{"compound": "cubic diamond (C)", "method": "PBE+D3", "modulus of elasticity in shear (isotropic) [GPa]": 529, "tensile modulus (isotropic) [GPa]": 1135, "isotropic transverse contraction ratio": 0.0722, "c11 [GPa]": 1068, "c12 [GPa]": 130, "c13 [GPa]": 130, "observed": "shear modulus 534.3 GPa (diamond, Brillouin scattering), Young's modulus 1200 GPa (diamond, 298 K), Poisson's ratio 0.07 (diamond, indenter), C11 1076 GPa (diamond, 300 K), C12 125 GPa (cubic, single crystal)"}
{"compound": "ZnTe", "space_group": "F-43m", "method": "optB88-vdW", "modulus of elasticity in shear (isotropic) [GPa]": 21.7, "tensile modulus (isotropic) [GPa]": 56.1, "isotropic transverse contraction ratio": 0.291, "c11 [GPa]": 63.5, "c12 [GPa]": 35.5, "c13 [GPa]": 35.5, "observed": "shear modulus 23.5 GPa, Young's modulus 64 GPa (zincblende, isotropic polycrystal average), Poisson's ratio 0.31, C11 72.2 GPa (cubic), C12 40.8 GPa (zincblende, 298 K)"}
{"compound": "Mn5Si3O12", "space_group": "Ia-3d", "method": "B3LYP", "modulus of elasticity in shear (isotropic) [GPa]": 56.1, "tensile modulus (isotropic) [GPa]": 148, "isotropic transverse contraction ratio": 0.320}
{"compound": "ZnWO4", "space_group": "P2/c", "method": "HSE06+D3", "modulus of elasticity in shear (isotropic) [GPa]": 59.2, "tensile modulus (isotropic) [GPa]": 159, "isotropic transverse contraction ratio": 0.340, "c11 [GPa]": 250, "c12 [GPa]": 115, "c13 [GPa]": 128}